Simulation summary

the aqueous cleavage of the Si-O bond of Si(OH)2F-OSiH3 (a cluster model of SiO2) by HF with acetic acid, 3 further explicit waters, etchant at 1 mol/L, its parts already together, associative path by ωB97M-V/C-PCM//B3LYP-D4 (remark: this method missed its lab check) -> G(reactant complex) − G(separated reactants) at 25 °C 17.6 kJ mol⁻¹